DFT results

r2SCAN predicts that MnAu3Zn5 in P63/mcm has a V/N of 15.5 Å³/atom.